Formula; Method; Lattice constant a [Å]; experiment
Al2MnO4 spinel; DFT (r2SCAN); 8.189; a = 8.205 Å (spinel)